[LAK on r2SCAN geometries] amorphous In-Ga-Zn oxide (In:Ga:Zn = 2:1:2), O atom (bonded to 3 In and 1 Ga; 3.02 Å from the defect) at an O vacancy (charge 0; the missing O was bonded to 1 In, 1 Ga and 1 Zn; nearest metals Ga at 1.6 Å, Zn at 1.6 Å, In at 2.0 Å, In at 3.5 Å and Ga at 3.6 Å) (remark: such values missed their lab check; a learned potential made the glass): ¹⁷O C_Q = 2.01 MHz
[r²SCAN] amorphous mixed oxide of indium, gallium and zinc in the atomic proportions 1:1:4, O atom (bonded to 4 Zn at 1.92 to 2.01 Å), defect-free quenched configuration #2 (remark: such values missed their lab check; a learned potential made the glass): ¹⁷O C_Q = 3.03 MHz, asymmetry ηQ of the quadrupole coupling tensor = 0.78
[HSE06 on r2SCAN geometries] amorphous In-Ga-Zn oxide (In:Ga:Zn = 4:2:3), O atom (bonded to 4 In; 3.91 Å from the defect) at interstitial H (charge +1; as a hydroxyl; nearest metals Zn at 2.5 Å, Zn at 2.7 Å, Zn at 2.8 Å, In at 2.9 Å and Ga at 3.6 Å) (remark: such values missed their lab check; a learned potential made the glass): ¹⁷O C_Q = 1.56 MHz
[r2SCAN with semicore states] a-InGaZnO4 (low density, 5.53 g/cc), O atom (bonded to 1 In and 2 Ga at 1.82 to 2.10 Å), defect-free quenched configuration #8 (remark: such values missed their lab check; a learned potential made the glass): ¹⁷O C_Q = 5.55 MHz
[LAK on r2SCAN geometries] amorphous mixed oxide of indium, gallium and zinc in the atomic proportions 5:1:3, O atom (bonded to 3 In and 1 Zn at 1.91 to 2.17 Å), defect-free quenched configuration #1 (remark: such values missed their lab check; a learned potential made the glass): ¹⁷O C_Q = -2.31 MHz
[r2SCAN with semicore states] amorphous In-Zn oxide (In:Zn = 1:1), O atom (bonded to 3 In and 1 Zn at 1.92 to 2.26 Å), defect-free, quenched sample 4 (remark: such values missed their lab check; a learned potential made the glass; the sign means little, as η is near 1): ¹⁷O C_Q = -1.72 MHz
[LAK on r2SCAN geometries] amorphous mixed oxide of indium, gallium and zinc in the atomic proportions 1:3:2, O atom (bonded to 2 Ga and 2 Zn; 2.85 Å from the defect) at an O vacancy holding one H (charge +1; as H on metal; the missing O was bonded to 1 Ga and 3 Zn; nearest metals Ga at 1.7 Å, Zn at 2.1 Å, Zn at 2.1 Å, Zn at 2.3 Å and Ga at 3.0 Å) (remark: such values missed their lab check; a learned potential made the glass; the sign means little, as η is near 1): ¹⁷O C_Q = 2.47 MHz
[r²SCAN] amorphous mixed oxide of indium, gallium and zinc in the atomic proportions 3:1:1, O atom (bonded to 3 In and 1 Ga; to 2 In and 1 Ga without the defect; 2.85 Å from the defect) at an O vacancy (charge 0; the missing O was bonded to 3 In and 1 Ga; nearest metals In at 2.1 Å, In at 2.1 Å, Ga at 2.2 Å, In at 2.4 Å and In at 2.6 Å) (remark: such values missed their lab check; a learned potential made the glass; it may ionize in a larger cell): ¹⁷O C_Q = 1.93 MHz, asymmetry ηQ of the quadrupole coupling tensor = 0.15
[r2SCAN with semicore states] non-crystalline In-Zn oxide of metal composition In:Zn = 1:2, O atom (bonded to 1 In and 2 Zn at 1.94 to 2.03 Å), defect-free quenched configuration #1 (remark: such values missed their lab check; a learned potential made the glass): ¹⁷O C_Q = 3.71 MHz
[LAK on r2SCAN geometries] a-In2O3, O atom (bonded to 4 In at 2.09 to 2.32 Å) (the higher in coupling of 2 such), defect-free quenched configuration #2 (remark: such values missed their lab check; a learned potential made the glass): ¹⁷O C_Q = -1.90 MHz
[LAK on r2SCAN geometries] non-crystalline In-Zn oxide of metal composition In:Zn = 1:3, O atom (bonded to 2 In and 2 Zn; 2.51 Å from the defect) at interstitial H (charge -1; as a hydroxyl; nearest metals Zn at 2.0 Å, Zn at 2.2 Å, Zn at 2.6 Å, In at 2.6 Å and Zn at 2.7 Å) (remark: such values missed their lab check; a learned potential made the glass; it may ionize in a larger cell; metals trap two of the electrons, and in HSE06 such forms are almost never as stable as charge +1): ¹⁷O C_Q = 1.71 MHz
[r2SCAN with semicore states] amorphous In-Ga-Zn oxide (In:Ga:Zn = 2:3:1), O atom (bonded to 1 In, 2 Ga and 1 Zn at 1.83 to 2.37 Å), defect-free, quenched sample 1 (remark: such values missed their lab check; a learned potential made the glass): ¹⁷O C_Q = 4.17 MHz
[r2SCAN with semicore states] non-crystalline In-Ga oxide of metal composition In:Ga = 3:1, O atom (bonded to 3 In and 1 Ga at 1.98 to 2.18 Å), defect-free quenched configuration #2 (remark: such values missed their lab check; a learned potential made the glass): ¹⁷O C_Q = 1.41 MHz
[r2SCAN with semicore states] non-crystalline Ga-Zn oxide of metal composition Ga:Zn = 2:1, O atom (bonded to 2 Ga and 1 Zn at 1.82 to 1.95 Å), defect-free quenched configuration #1 (remark: such values missed their lab check; a learned potential made the glass): ¹⁷O C_Q = 4.27 MHz
[r2SCAN with semicore states] amorphous mixed oxide of indium, gallium and zinc in the atomic proportions 1:1:2, O atom (bonded to 1 In, 1 Ga and 1 Zn at 1.83 to 2.11 Å), defect-free quenched configuration #3 (remark: such values missed their lab check; a learned potential made the glass): ¹⁷O C_Q = -2.36 MHz
[r²SCAN] a-Ga2O3, O atom (bonded to 3 Ga at 1.81 to 1.88 Å), defect-free quenched configuration #2 (remark: such values missed their lab check; a learned potential made the glass): ¹⁷O C_Q = 5.11 MHz, asymmetry ηQ of the quadrupole coupling tensor = 0.81
[LAK on r2SCAN geometries] amorphous In-Ga oxide (In:Ga = 1:1), O atom (bonded to 4 In; 2.42 Å from the defect) at an O vacancy (charge 0; the missing O was bonded to 4 In; nearest metals In at 1.7 Å, In at 2.1 Å, In at 2.5 Å, In at 2.6 Å and Ga at 3.8 Å) (remark: such values missed their lab check; a learned potential made the glass; includes a lasting rearrangement of the glass; the sign means little, as η is near 1): ¹⁷O C_Q = -2.31 MHz
[HSE06 on r2SCAN geometries] amorphous mixed oxide of indium, gallium and zinc in the atomic proportions 10:1:1, O atom (bonded to 3 In; 3.04 Å from the defect) at interstitial H (charge +1; as a hydroxyl; nearest metals In at 2.6 Å, In at 2.7 Å, In at 2.8 Å, Ga at 3.0 Å and In at 3.2 Å) (remark: such values missed their lab check; a learned potential made the glass): ¹⁷O C_Q = 5.67 MHz
[HSE06 on r2SCAN geometries] amorphous mixed oxide of indium, gallium and zinc in the atomic proportions 1:2:1, O atom (bonded to 2 Ga and 1 Zn at 1.81 to 1.98 Å), defect-free quenched configuration #4 (remark: such values missed their lab check; a learned potential made the glass): ¹⁷O C_Q = 5.38 MHz
[LAK on r2SCAN geometries] amorphous mixed oxide of indium, gallium and zinc in the atomic proportions 2:1:1, O atom (bonded to 2 In and 1 Ga at 1.91 to 2.15 Å), defect-free quenched configuration #4 (remark: such values missed their lab check; a learned potential made the glass): ¹⁷O C_Q = 5.41 MHz
[HSE06 on r2SCAN geometries] amorphous In-Ga-Zn oxide (In:Ga:Zn = 3:1:2), O atom (bonded to 4 In; 2.89 Å from the defect) at an O vacancy holding two H (charge +2; as one H on metal and a hydroxyl; the missing O was bonded to 2 In, 1 Ga and 1 Zn; nearest metals In at 2.0 Å, In at 2.2 Å, Ga at 2.2 Å, Zn at 2.9 Å and Ga at 3.4 Å) (remark: such values missed their lab check; a learned potential made the glass): ¹⁷O C_Q = 1.88 MHz
[LAK on r2SCAN geometries] amorphous mixed oxide of indium, gallium and zinc in the atomic proportions 4:1:1, O atom (bonded to 3 In and 1 Zn; 3.77 Å from the defect) at an O vacancy (charge 0; the missing O was bonded to 2 In, 1 Ga and 1 Zn; nearest metals Ga at 1.3 Å, In at 2.0 Å, In at 2.4 Å, Zn at 2.5 Å and In at 3.5 Å) (remark: such values missed their lab check; a learned potential made the glass): ¹⁷O C_Q = 2.87 MHz
[LAK on r2SCAN geometries] amorphous mixed oxide of indium, gallium and zinc in the atomic proportions 5:1:6, O atom (bonded to 1 In and 3 Zn; 2.57 Å from the defect) at interstitial H (charge -1; as H on metal; nearest metals Zn at 1.9 Å, In at 2.0 Å, In at 2.2 Å, Zn at 3.2 Å and Ga at 3.3 Å) (remark: such values missed their lab check; a learned potential made the glass; usually not the lowest form at this charge): ¹⁷O C_Q = -2.70 MHz
[HSE06 on r2SCAN geometries] amorphous mixed oxide of indium, gallium and zinc in the atomic proportions 2:1:3, O atom (bonded to 2 In, 1 Ga and 1 Zn; 2.77 Å from the defect) at an O vacancy holding one H (charge +1; as H on metal; the missing O was bonded to 1 In, 1 Ga and 2 Zn; nearest metals Ga at 1.8 Å, Zn at 2.0 Å, Zn at 2.4 Å, In at 2.6 Å and Zn at 3.5 Å) (remark: such values missed their lab check; a learned potential made the glass): ¹⁷O C_Q = 2.72 MHz
[r²SCAN] amorphous mixed oxide of indium, gallium and zinc in the atomic proportions 3:2:1, O atom (bonded to 2 In and 1 Ga; 3.01 Å from the defect) at interstitial H (charge +1; as a hydroxyl; nearest metals Ga at 2.4 Å, Ga at 2.7 Å, In at 2.8 Å, Ga at 3.1 Å and Ga at 3.4 Å) (remark: such values missed their lab check; a learned potential made the glass): ¹⁷O C_Q = 5.22 MHz, asymmetry ηQ of the quadrupole coupling tensor = 0.76
[r²SCAN] non-crystalline In-Ga oxide of metal composition In:Ga = 2:1, O atom (bonded to 2 In and 1 Ga; 2.83 Å from the defect) (the lower in coupling of 2 such) at an O vacancy (charge 0; the missing O was bonded to 3 In and 1 Ga; nearest metals In at 1.7 Å, In at 2.0 Å, Ga at 2.2 Å, In at 2.7 Å and Ga at 3.3 Å) (remark: such values missed their lab check; a learned potential made the glass; includes a lasting rearrangement of the glass): ¹⁷O C_Q = 4.53 MHz, asymmetry ηQ of the quadrupole coupling tensor = 0.67
[HSE06 on r2SCAN geometries] non-crystalline Ga-Zn oxide of metal composition Ga:Zn = 5:1, O atom (bonded to 3 Ga; 2.48 Å from the defect) at interstitial H (charge -1; as H on metal; nearest metals Ga at 1.7 Å, Ga at 2.0 Å, Ga at 2.5 Å, Zn at 2.9 Å and Ga at 3.1 Å) (remark: such values missed their lab check; a learned potential made the glass; usually not the lowest form at this charge): ¹⁷O C_Q = 6.29 MHz
[HSE06 on r2SCAN geometries] non-crystalline In-Zn oxide of metal composition In:Zn = 5:1, O atom (bonded to 4 In at 2.12 to 2.27 Å), defect-free quenched configuration #2 (remark: such values missed their lab check; a learned potential made the glass): ¹⁷O C_Q = -2.32 MHz